DFT results

At the r2SCAN level, V2Si [I4/mcm, #140] (remark: the magnetic order is undecided) shows a magnetic moment of 0.20 μB per atom.

According to r2SCAN, Ag4CaO3 [P-1, #2] has a density of 6.55 g/cm³, a decomposition energy ΔEd (compound minus competing phases) of 33 meV per atom, a crystal binding energy relative to isolated atoms of 3.66 eV atom⁻¹ and a DOS(EF) of 0.05 per eV per atom.

At the r2SCAN level, Ir4CuIn4 [Imm2] shows a V/N of 18.5 Å³ per atom.

At the r2SCAN level, BiPb7Pd8CoZr8 [R3m, #160] (remark: the magnetic order is undecided) shows a magnetic moment of 0.08 μB per atom.